First-principles data

When a full inhibitor layer of diethyl sulfide (bound by Et2S → C4H9S* + ½ H2) on clean copper (111) surface (1.48 nm² surface unit cell, packing density 2.7 molecules/nm²) is calculated with r2SCAN+rVV10 (remark: the full layer is unfavourable at 200 °C and 100 Pa), the widest pinhole diameter upon removal of the most weakly adsorbed molecule is 5.0 Å, the projected vdW area of the molecules per unit surface area, overlaps counted once is 0.89, the largest gap diameter is 1.5 Å and the mean z_top of the molecules above the surface is 4.5 Å.